Simulation summary

[r2SCAN + spin-orbit coupling] CsRbBe2Br6 (C2/c): spin splitting ΔE_VB = 0.00 meV, VB spin-splitting coefficient α = 0.00 eV Å, conduction band spin-splitting energy = 0.00 meV, conduction-band spin-splitting coefficient α = 0.00 eV Å
[r2SCAN+rVV10] AgBaP (I4₁md, No. 109): electric field gradient V_zz at Ba = -7.00 ×10²¹ V/m², (V_xx − V_yy)/V_zz at the Ba site = 0.52, magnitude of C_Q(Ba) = 39.9 MHz, highest NQR transition frequency for Ba = 20.8 MHz, electric field gradient V_zz at Ag = 24.7 ×10²¹ V/m², (V_xx − V_yy)/V_zz at the Ag site = 0.01
[r2SCAN+rVV10] SnLa₄PS₂ (P2/m, No. 10): shear modulus of elasticity = 39.5 GPa, elastic modulus (E) = 99.7 GPa, Poisson's ratio σ = 0.26, density ρ = 5.61 g/cm^3, bulk modulus of elasticity = 69.6 GPa, elastic anisotropy (universal index) = 1.3
[HSE06 hybrid DFT] Sc₃SeBr₄Cl₃ (P3m1, No. 156): calculated band gap = 3.67 eV
[r2SCAN meta-GGA] NiFe₃ (R-3m, No. 166): volume = 11.5 Å³ per atom
[r2SCAN+U+rVV10] Ni₂HgBr₆ (P-31m, No. 162): valence-band hole effective mass within the ab plane = 1.4 m_0, hole eff. mass (c direction) = 2.0 m_0
[r2SCAN meta-GGA] PbCdLi₂ (F-43m, No. 216): shear modulus of elasticity = 16.2 GPa, elastic modulus (E) = 42.4 GPa, Poisson's ratio σ = 0.31, density ρ = 6.69 g/cm^3, bulk modulus of elasticity = 36.4 GPa, elastic anisotropy (universal index) = 6.7
[HSE06 hybrid DFT] Sn₂UPbS₆ (R3, No. 146): calculated E_g (direct) = 1.48 eV, calculated band-gap energy (incl. SOC) = 0.91 eV, calculated E_g^dir (with SOC) = 1.16 eV
[r2SCAN meta-GGA] HgCdO2 (C2/m): m_e* (19° from c*) = 0.25 m_0, b-axis electron effective mass = 0.42 m_0, effective electron mass at 19° to the a direction = 0.58 m_0
[r2SCAN meta-GGA] Cr3Mn (P4/mmm) (remark: may be wrong, to judge by measurements): avg. spin mag. moment per Mn (own + induced) = 3.61 μB
[r2SCAN meta-GGA] Ta₆O₁₃ (C2/m, No. 12): density of states at the Fermi level = 0.31 per eV per atom
[r2SCAN meta-GGA] MgRhPdGe (F-43m): occupation n_4d per Rh atom = 8.7, E_F-referenced center of mass of the occupied Rh 4d partial DOS = -2.73 eV, occupation n_4d per Pd atom = 9.4, E_F-referenced center of mass of the occupied Pd 4d partial DOS = -3.90 eV, occupation n_4s per Ge atom = 1.4, E_F-referenced center of mass of the occupied Ge 4s partial DOS = -9.91 eV
[r2SCAN + spin-orbit coupling] Na₃YP₂O₈ (C2/m, No. 12): r²SCAN bandgap including SOC = 5.61 eV
[r2SCAN meta-GGA] Ir₂Y₃Ge₄ (C2/m, No. 12): absorption cross section per unit volume of a small sphere in water from 400 to 700 nm = 14 μm²/μm³, absorption cross section per unit volume of a small sphere in water from 700 to 1350 nm = 6.0 μm²/μm³
[r2SCAN meta-GGA] TiYP (Pnma, No. 62): occupation n_4d per Y atom = 2.3, E_F-referenced center of mass of the occupied Y 4d partial DOS = -2.26 eV, occupation n_3d per Ti atom = 2.9, E_F-referenced center of mass of the occupied Ti 3d partial DOS = -1.35 eV, occupation n_3p per P atom = 3.9, E_F-referenced center of mass of the occupied P 3p partial DOS = -3.73 eV
[r2SCAN meta-GGA] Cu₄PtSc₅ (P4/mmm, No. 123): occupation n_3d per Sc atom = 1.9, E_F-referenced center of mass of the occupied Sc 3d partial DOS = -2.09 eV, occupation n_5d per Pt atom = 9.0, E_F-referenced center of mass of the occupied Pt 5d partial DOS = -3.85 eV, occupation n_3d per Cu atom = 9.7, E_F-referenced center of mass of the occupied Cu 3d partial DOS = -3.34 eV
[r2SCAN meta-GGA] Eu3Ga4Ge6 (C2/m): absorption cross section per unit volume of a small sphere in water from 400 to 700 nm = 7.9 μm²/μm³, absorption cross section per unit volume of a small sphere in water from 700 to 1350 nm = 3.5 μm²/μm³
[r2SCAN+rVV10 shifted to the HSE06 gap] HfRbCsSe₃ (C2/c, No. 15): direct-transition absorption onset at α = 1 × 10⁴ cm⁻¹ = 2.80 eV, calculated absorption onset energy minus bandgap = 0.21 eV, direct-transition absorption onset at α = 10 × 10⁴ cm⁻¹ = 3.29 eV, optical absorption coefficient for vertical transitions at a wavelength of 589 nm = 0.00 per μm, ideal solar cell efficiency η (thickness L = 0.5 μm, direct absorption) = 6.4 %
[r2SCAN meta-GGA] Sn₇Ag₂Ca₆ (C2/m, No. 12): N(E_F) including spin-orbit coupling = 0.27 per eV per atom
[r2SCAN meta-GGA] Ir₂GaO₆ (P321, No. 150): average QTAIM charge of Ga = 2.03 e, average QTAIM charge of Ir = 1.95 e, average QTAIM charge of O = -0.99 e
[r2SCAN+rVV10] CaGaNpCl6 (P-31c): valence-band hole effective mass within the ab plane = 48 m_0, hole eff. mass (c direction) = 38 m_0
[r2SCAN meta-GGA] Cu2MgO4 (Fd-3m): (V_xx − V_yy)/V_zz at the O site = 0.00, magnitude of C_Q(O) = 1.03 MHz, highest NQR transition frequency for O = 0.309 MHz
[r2SCAN+rVV10] Sn₃As₂Te₆ (R-3m, No. 166): average volume of tin atoms by Bader partitioning = 24.9 Å3, average volume of arsenic atoms by Bader partitioning = 22.0 Å3, average volume of tellurium atoms by Bader partitioning = 34.9 Å3
[r2SCAN+rVV10] UBeCsS₄ (P2₁/m, No. 11): electric field gradient V_zz at Cs = 6.94 ×10²¹ V/m², (V_xx − V_yy)/V_zz at the Cs site = 0.85, magnitude of C_Q(Cs) = 0.575 MHz, highest NQR transition frequency for Cs = 0.114 MHz, electric field gradient V_zz at Be = -0.086 ×10²¹ V/m², (V_xx − V_yy)/V_zz at the Be site = 0.41